DFT results

* Ga2Ti7O6 (C2/m): anisotropic Eliashberg theory in r2SCAN anisotropic Eliashberg Tc (r2SCAN, with any spin-orbit correction) 0.3 K
* NiAs-type IrSb: GGA-PBEsol ρ_calc 13.51 g cm⁻³, decomposition energy (negative if stable) 110 meV/atom, DOS at EF 0.49 per eV per atom
* CuZn2AlTe4 (I-42m): r2SCANh total magnetic moment per atom 0.0 Bohr magnetons per atom
* Mg2IrCu3 (R-3m), (11-23) surface: r²SCAN specific surface energy 1.6 J/m²
* Ir2ZrSi (Cmcm): r²SCAN average volume per atom 16 A^3/atom
* K2PdTe2 (Immm): r2SCAN, harmonic lowest zone-center optical phonon frequency from r2SCAN (imaginary modes shown as negative) 50 cm^-1, max. phonon frequency at q = 0 (r2SCAN, without NAC) 192 cm^-1, r2SCAN minimum phonon frequency ω_min over cell-doubling modes (< 0 if imaginary) 16 cm^-1, r2SCAN imaginary soft-mode frequency (most negative value, 0 if none) 0 cm^-1, highest phonon frequency calculated with r2SCAN 200 cm^-1, average phonon frequency (r2SCAN) 104 cm^-1
* B4 magnesium selenide, temperature: 300, grain: 20, mass of: Mg, mass: 65.4: Boltzmann equation in r2SCAN, with Mg's mass set to 65.4 direction-averaged κL (20 nm grains, 300 K, r²SCAN phonon BTE, one element's mass changed) 4.37 W/(m K)
* In3GaP4 (P-43m): Boltzmann equation in r2SCAN coherence fraction κC/(κP + κC) at 300 K from r2SCAN BTE calculations 0.00 %, κL,max/κL,min at 300 K (r2SCAN, BTE) 1.00, smallest principal value of the lattice thermal conductivity tensor at 300 K from the Boltzmann transport equation with r²SCAN 48.95 W/(m K), mean fractional phonon linewidth at T = 300 K from r²SCAN Boltzmann transport calculations 0.30 %, direction-averaged lattice contribution to the thermal conductivity at 300 K from Boltzmann transport theory at the r2SCAN level 48.95 W/(m K)
* AgZn2O(BO3) (P21/c): r²SCAN modulus of rigidity (G) 25 GPa, elastic modulus 68 GPa
* Ca2Au3Ga2 (Cmcm): r²SCAN average volume per atom 21 A^3/atom
* Sc3TiN4 (Pm-3m): r²SCAN ρ_calc 4.58 g cm⁻³, decomposition energy (negative if stable) 22 meV/atom, energy of cohesion 6.59 eV per atom, DOS at EF 0.16 per eV per atom
* tetradymite-type Sb2Te2Se: r2SCAN+rVV10 lattice thermal conductivity along the a axis at 300 K from the Boltzmann transport equation with r2SCAN 2.54 W/(m K), phonon thermal conductivity along b at 300 K from r²SCAN Boltzmann transport calculations 2.54 W/(m K), κL along c at 300 K (r2SCAN-BTE) 0.68 W/(m K), MFP below which phonons contribute 50% of κ_lat at 300 K (r²SCAN, BTE) 21.0 nm, Tr(κL)/3 of the isotopically pure material at 300 K (BTE, r2SCAN functional) 1.93 W/(m K), proportion of heat-carrying phonon scattering due to four-phonon interactions in an r2SCAN BTE calculation at 300 K 9.5 %